Simulation summary

tetragonal CaAg$_{16}$Mg$_7$Ge$_8$O$_{32}$ (No. 82), (112) slab
functional: DFT (r2SCAN)
surface energy: 0.86 J/m²

wurtz-kesterite Ag$_2$ZnSiS$_4$, (011) slab
functional: r2SCAN+rVV10
surface energy: 0.46 J/m²

hexagonal Cu$_2$ZrSn (No. 194), (10$\bar{1}$2) slab
functional: DFT (PBEsol)
surface energy: 1.59 J/m²

hexagonal CeIr$_3$B$_2$ (No. 191), (0001) slab
functional: DFT (r2SCAN)
surface energy: 2.08 J/m²

rhombohedral Y$_2$Pt$_3$Cu (No. 166), (11$\bar{2}$3) slab
functional: DFT (r2SCAN)
surface energy: 1.51 J/m²

olivine-type MgAl$_2$S$_4$, (121) slab
functional: r2SCAN+rVV10
surface energy: 0.76 J/m²

orthorhombic CaGa$_2$Te$_4$ (No. 66), (010) slab
functional: r2SCAN+rVV10
surface energy: 0.42 J/m²

orthorhombic Zn$_8$ScIn$_8$Al$_7$O$_{32}$ (No. 42), (101) slab
functional: DFT (r2SCAN)
surface energy: 1.13 J/m²

Sr4Sn3O10 (I4/mmm), (101) surface
functional: DFT (r2SCAN)
remark: perhaps lowered by a distortion
surface energy: 1.16 J/m²

orthorhombic NaBi$_3$O$_4$Br$_2$ (No. 63), (010) slab
functional: DFT (r2SCAN)
remark: may be polar
surface energy: 0.94 J/m²

hexagonal SmCuCd (No. 189), (0001) slab
functional: DFT (r2SCAN)
surface energy: 1.19 J/m²

tetragonal FeIr$_4$ (No. 87), (120) slab
functional: r2SCAN+rVV10
surface energy: 3.37 J/m²